With HSE06, we obtain for the (001) facet of reidite (zirconium orthosilicate) (10.6 Å thin film) a CBM depth below vacuum of 2.87 eV. In the lab, SiO2 (amorphous) shows an electron affinity of 0.9 eV (298 K). With LDA, we obtain for the (0001) facet of α-quartz silicon dioxide (9.2 Å thin film) a CBM depth below vacuum of 5.12 eV. With vdW-DF, we obtain for the (010) facet of ordered Ge0.5Sn0.5O2 in #65 (6.6 Å thin film) a CBM depth below vacuum of 6.31 eV. Calculations on the (001) surface of Ge2Si3 in C2/m (10.6 Å film, hydrogen-capped) with LDA yield a CBM depth below vacuum of 3.85 eV. With AM05, we obtain for the (10-10) facet of 2H-aluminium phosphide (16.8 Å thin film) a CBM depth below vacuum of 3.83 eV. Calculations on the (11-20) facet of Ga3InAs2Sb2 in #156 (8.6 Å thin film) with PBE yield a CBM depth below vacuum of 3.92 eV. Calculations on the (110) facet of 3C-carborundum in #216 (6.2 Å slab, dangling bonds saturated with H) with optB88-vdW yield a CBM depth below vacuum of 2.77 eV. Calculations on the (001) facet of ordered Sc0.5In0.5N in #141 (9.1 Å thin film) with optB88-vdW yield a CBM depth below vacuum of 3.88 eV. Calculations on the (100) facet of Ge2Si in #74 (4.0 Å slab, dangling bonds saturated with H) with revPBE yield a CBM depth below vacuum of 2.70 eV. Calculations on the (010) facet of GaIn2Sb2As in #44 (13.3 Å thin film) with r2SCAN+D4 yield a CBM depth below vacuum of 4.35 eV. With SCAN, we obtain for the (100) facet of BeLiAs in #129 (11.2 Å thin film) a CBM depth below vacuum of 2.80 eV. With PBE+D3(BJ), we obtain for a freestanding sheet of TiAsCl in #156 (1L) (remark: doubtful) a CBM depth below vacuum of 4.46 eV. With r2SCAN, we obtain for the (11-20) surface of AlBN2 in R3m (11.4 Å film) (remark: doubtful: the cells may differ in a second way, such as a distortion that only some of them made, so their differences needn't come from the stated change) a CBM depth below vacuum of 2.12 eV. With TPSS, we obtain for the (010) facet of CaLiN in #62 (7.3 Å thin film) a CBM depth below vacuum of 2.13 eV. Calculations on a freestanding sheet of ordered AlSe0.5S0.5 with RPBE yield a CBM depth below vacuum of 3.82 eV. With r2SCAN, we obtain for the (001) surface of NiNbO4 in P2/c (7.5 Å film) a CBM depth below vacuum of 6.85 eV.